DFT results

Pd5Ti3 (Cmmm, #65) was studied in DFT-r2SCAN, where its theoretical bandgap equals 0.00 eV.

InPd8Mg2 (C2/m, #12) was studied in DFT-r2SCAN, where its Drude plasma energy ħΩ_p equals 4.37 eV, its rms electron group velocity at E_F equals 6.26 ×10⁵ m/s, its ρ·λ equals 17.3 ×10⁻¹⁶ Ω m², its ħω_p,min equals 3.51 eV, its highest plasma frequency ω_p in any direction equals 4.93 eV and its ρ × λ (best axis) equals 14.4 ×10⁻¹⁶ Ω m².